europium(II) fluoride (space group No. 225) by HSE06 (remark: the magnetic order is undecided) => maximum local magnetic moment 6.82 μ_B, μ_0M 0.00 T, energy of the lowest non-ferromagnetic order relative to the ferromagnetic state -1 meV per magnetic atom
LiVO2 (space group Fd-3m) by r2SCAN => density 4.29 g/cc, E_compound − E_competing phases 38 meV per atom, crystal binding energy relative to isolated atoms 5.53 eV/atom; vs expt.: density = 4.23 g/cm³ (high-pressure form, cubic, single crystal)
Ta3C2 (space group No. 166) by r2SCAN => K_0 292 GPa
CaMgPCl (space group No. 164) by HSE06 => magnetic moment per atom 0.00 μ_B/atom